MgYCuAsP (Cm, no. 8)
functional: r²SCAN+D3(BJ)-ATM
excess enthalpy over a mechanical mixture of P3m1 MgYCuP2 and P3m1 MgYCuAs2: 3.585 meV per atom